r2SCAN+rVV10 predicts that BaTiO₃ perovskite, 1 Ba replaced by K and 1 Ti replaced by Ta, 8 formula units (one special quasirandom structure, stress-free, monoclinic Cm) (remark: not checked against measurements) has an average Ba bond length of 2.827 angstrom, a length of the shortest bond to any barium atom of 2.739 angstrom, an effective CN of Ba atoms of 11.9, a maximum barium offset with respect to its site in the ideal structure of 0.13 angstrom, an average K bond length of 2.845 angstrom and a length of the shortest bond to any potassium atom of 2.758 angstrom.
r2SCAN+rVV10 gives RP-structured Ba₄Ti₃O₁₀ ((001) growth plane, +2% equibiaxial in-plane strain, Fmm2) (remark: not checked against measurements) an average Ba bond length of 2.825 angstrom, a length of the shortest bond to any barium atom of 2.712 angstrom, an effective CN of Ba atoms of 10.2, a maximum barium offset with respect to its site in the ideal structure of 0.13 angstrom, an average Ti bond length of 1.941 angstrom and a length of the shortest bond to any titanium atom of 1.852 angstrom.